Computed values

rVV10 predicts that P substituting for S (next to 3 Mo) in WMoSTe3 (P3m1) (1 in 6) (remark: doubtful) has a net spin moment of the cell of 0.440 μB and a largest spin moment on one atom of 0.088 μB.

GGA-PBEsol predicts that Eu substituting for Ga (site 3 of 5) in Ga5N3P2 (R3m) (1 in 15) has a net spin moment of the cell of 6.505 μB and a largest spin moment on one atom of 6.316 μB.

r2SCAN meta-GGA gives Va_N^{×} (6-fold site) in orthorhombic MnCa3N3 (Cmcm, no. 63) (56-atom host supercell) (remark: doubtful) a net spin moment of the cell of 0.334 μB and a largest spin moment on one atom of 2.556 μB.

GGA-PBEsol gives Si_N (next to 2 Sc and 3 Y) in orthorhombic Sc2YN3 (Cmcm, no. 63) (1 out of 18) a net spin moment of the cell of 1 μB and a largest spin moment on one atom of 0.289 μB.

DD-r²SCANH predicts that Pb_Cu in tetragonal CuBS2 (I-42d, no. 122) (10% Pb doping) (remark: doubtful) has a net spin moment of the cell of 0.250 μB and a largest spin moment on one atom of 0.030 μB.

PBEsol+SOC predicts that Va_P^{×} in tetragonal Zn2AcPN4 (I-42m, no. 121) (32-atom host supercell) has a net spin moment of the cell of 4.954 μB, a largest spin moment on one atom of 0.610 μB and a largest orbital moment on one atom, in size of 0.006 μB.

GGA-PBEsol predicts that F_O (next to 1 Nb) in orthorhombic ordered LiTa0.5Nb0.5O3 (Pmm2, no. 25) (1 out of 18) (remark: doubtful) has a net spin moment of the cell of 0.111 μB and a largest spin moment on one atom of 0.030 μB.

WC gives Bi_Te (next to 4 Zn) in trigonal ordered Mg0.25Cd0.25Zn0.5Te (P3m1, no. 156) (1 out of 16) (remark: doubtful: the moment doesn't fit the electron count, so bands are partly filled on this k-mesh) a net spin moment of the cell of 0.528 μB and a largest spin moment on one atom of 0.218 μB.

BLYP gives As_S (next to 2 Hg and 4 Mg) in orthorhombic ordered Mg0.75Hg0.25S (Cmmm, no. 65) (1 out of 16) (remark: doubtful) a net spin moment of the cell of 0.245 μB and a largest spin moment on one atom of 0.038 μB.

r²SCAN+D3(BJ)-ATM predicts that P_O in rhombohedral TaLaBa2O6 (R-3, no. 148) (1 out of 18) has a net spin moment of the cell of 1 μB and a largest spin moment on one atom of 0.520 μB.

DFT-LDA predicts that Va_S^{×} (site 6 of 6) in rhombohedral Hg3Cd4S6Se (R3m, no. 160) (42-atom host supercell) has a net spin moment of the cell of 0.000 μB and a largest spin moment on one atom of 0.000 μB.

r2SCAN meta-GGA gives Mo substituting for Mn in WMn4Al (F-43m) (1 in 16) (remark: doubtful) a net spin moment of the cell of 18.15 μB.

r2SCAN meta-GGA predicts that S_N in orthorhombic C3N (Cmmm, no. 65) (25% S doping) has a net spin moment of the cell of 0.988 μB and a largest spin moment on one atom of 0.436 μB.

HSE06 hybrid DFT predicts that Hf_Cu in stannite-type SnZnCu2Se4 (1 out of 8) (remark: doubtful) has a net spin moment of the cell of 0.250 μB and a largest spin moment on one atom of 0.111 μB.

r²SCAN+D3(BJ)-ATM predicts that Cu_Ge (4-fold site) in titanite-type CaGe2O5 (C2/c, no. 15) (1 out of 8) has a net spin moment of the cell of 3 μB and a largest spin moment on one atom of 1.013 μB.

GGA-PBEsol gives Sn substituting for As in chalcopyrite MgSiAs2 (I-42d) (3.12% Sn) a net spin moment of the cell of 1 μB and a largest spin moment on one atom of 0.174 μB.

r²SCAN+rVV10 gives He_i^{×} in double perovskite FeCa2SbO6 (40-atom host supercell) (remark: not the ground state) a net spin moment of the cell of 20 μB and a largest spin moment on one atom of 4.059 μB.

r2SCAN meta-GGA gives In_Mn in cubic MnCs2Br6 (Fm-3m, no. 225) (1 out of 4) (remark: doubtful: the moment doesn't fit the electron count, so bands are partly filled on this k-mesh) a net spin moment of the cell of 9.688 μB and a largest spin moment on one atom of 3.257 μB.

DFT-LDA gives Ni_Nb in rhombohedral NbKO3 (R3m, no. 160) (25% Ni doping) (remark: doubtful: the moment doesn't fit the electron count, so bands are partly filled on this k-mesh) a net spin moment of the cell of 0.532 μB and a largest spin moment on one atom of 0.036 μB.

optB88-vdW predicts that Zn_Li (next to 1 As, 3 Li and 2 Sb) in orthorhombic ordered CsLi2As0.5Sb0.5 (Pmm2, no. 25) (1 out of 16) (remark: doubtful) has a net spin moment of the cell of 0.000 μB and a largest spin moment on one atom of 0.000 μB.

r²SCAN+D3(BJ)-ATM gives Sn_Al in rhombohedral Al2CaB2O7 (R32, no. 155) (1 out of 8) a net spin moment of the cell of 1 μB and a largest spin moment on one atom of 0.223 μB.

r²SCAN+rVV10 gives K substituting for Sc in wolframite-type ScNbO4 (P2/c) (1 in 8) a net spin moment of the cell of 2 μB and a largest spin moment on one atom of 0.500 μB.

DFT-LDA predicts that La_Sr in cubic perovskite SrSiO3 (1 out of 8) (remark: doubtful) has a net spin moment of the cell of 0.000 μB and a largest spin moment on one atom of 0.000 μB.

TM gives Nb_Al (site 3 of 3) in orthorhombic Al4CO4 (Cmc2_1, no. 36) (12.5% Nb doping) a net spin moment of the cell of 1.999 μB.